First-principles data

Crystal, Space group, Case, Method, Remark, net magnetic moment μ [μ_B/atom], experiment
TiCoAl2 intermetallic, P4/mmm, -, WC, -, 0.1, -
Co3Pt3Ni2, Fmmm, -, HSEsol, -, 1.2, -
Ba3Ti2Te6, I4/mmm, -, r2SCAN meta-GGA, doubtful: the cell isn't fully relaxed, 0.2, -
HfV3N4, Pmm2, on the lattice of HfNb3N4, r2SCAN meta-GGA, doubtful, 0.3, -
NiPt2Fe intermetallic, P4/mmm, -, r2SCAN+rVV10, -, 1.3, -
magnesium nickel oxide (MgNiO2), Pmmm, -4.5% uniaxial strain along [001], DFT (PBEsol), -, 0.0, -
MnPb2, I4/mcm, +4.5% shear strain between [110] and [001], DFT (PBEsol), -, 0.0, -
Ag4RhNi, I422, -, DFT (PBEsol), -, 0.2, -
PtPd3Mn4 intermetallic, I4/mmm, -1.2% uniaxial strain along [100], r2SCAN meta-GGA, -, 0.0, -
L12 Pd3Fe, -, at 2.5 GPa, HSE06 hybrid DFT, -, 1.2, "Pd3Fe (Cu3Au type, Pm-3m) at ambient pressure: saturation moment per atom 1.06 μB (300 K)"
MoSn2S2Se4, P-3m1, -, HSE06 hybrid DFT, -, 0.2, -
titanium manganese boride (Ti2MnB6), R-3m, -, DFT (PBEsol), -, 0.2, -
indium manganese gallium fluoride (InMnGaF6), P312, "+3% biaxial strain in the (0001) plane, other dimensions held", r2SCAN+rVV10, -, 0.6, -
FeK2GeTe4, I-42m, +0.5% uniaxial strain along [001], DFT (PBEsol), -, 0.5, -
ZrFe3Co2 intermetallic, Imm2, -, PBEsol+SOC, -, 1.6, -
Hf3Co6Al2In intermetallic, Immm, -, PBEsol+SOC, -, 0.2, -